Computed values

With RPBE//r2SCAN+rVV10, we obtain for the reaction GeH3* → GeH2* + H* (decomposition of an adsorbed fragment; the group's H moves to a surface Si atom that is two bonds from its site, and its Ge atom bonds to a surface Si atom that is bonded to its site) at the two atoms of one dimer (Si-GeH3 and Si-H) on otherwise clean Si(001)-2×1, strained by +3.0% in its plane (2.51 nm² cell) (remark: r2SCAN+rVV10 missed its lab check on barriers; a bare dimer is flat rather than buckled in some state; on this stretched face a flat dimer may be lower; the path was followed in a higher electronic state) a barrier height of 0.69 eV and a reverse reaction barrier of 0.53 eV.
With optB88-vdW//r2SCAN+rVV10, we obtain for the reaction N-H* + MoCl5 → N-MoCl4* + HCl on (101) surface of α-cristobalite SiO2 at a coverage of 4.9 NH2 nm⁻² (in-plane cell area 1.63 nm²) (remark: r2SCAN+rVV10 missed its lab check on barriers; the slab has a lower form; the surface is metastable, as it has a lower form) an E_TS − E_IS, with the adsorbed state as initial state (IS) of 0.55 eV and an E_TS relative to the separated reactants of -1.09 eV.
With RPBE//r2SCAN+rVV10, we obtain for the reaction N-MoCl4* + NH3 + NH3 → N-MoCl3(NH2)* + NH3·HCl (co-reactant's ligand exchange; following N-H* + MoCl5 → N-MoCl4* + HCl; the grafted Mo is bonded to one N of the surface; one surface proton has also moved) on (0001) surface of β-Si3N4 covered by 6.0 NH2 and 6.0 NH per nm² (in-plane supercell area 1.50 nm²) (remark: r2SCAN+rVV10 missed its lab check on barriers; the saddle may be that of another motion) a surface reaction barrier from the adsorbed reactant, E_act of 0.92 eV, an E_TS relative to separated reactants of 0.46 eV and a ΔE‡_rev (referenced to an intermediate) of 0.64 eV.
Calculations on the reaction SiH4(g) → SiH3* + H* (dissociative adsorption) at two neighbouring rebonded atoms at a step's foot (bare Ge and bare Ge) on otherwise H-terminated Si(001)-(2×1) with rebonded SB steps (in-plane supercell area 4.73 nm²) with HSE06-D3(BJ)//r2SCAN+rVV10 (remark: r2SCAN+rVV10 missed its lab check on barriers) yield a surface reaction barrier from the adsorbed reactant, E_act of 0.15 eV, an E_TS relative to separated reactants of -0.26 eV and a reverse reaction barrier of 1.85 eV.